When the band of the antisymmetric Ru-C stretch of C bonded to O and Ru (one mode per cell) at the reacting site after the step O-H* + RuCpEt(CO)2 → O-Ru(C5H5)(CO)2* + C2H6 on α-cristobalite SiO₂(101) surface with 4.9 single silanol groups per nm² (1.6 nm² cell) is calculated with r2SCAN+rVV10 (remark: the product may have lower forms), the bond length averaged over the stretching bonds is 1.863 Å, the bond-parallel Cartesian force constant k_∥ between the two bonded atoms is 12.4 eV/Å² and the contribution of the assigned motion to the band is 65 %.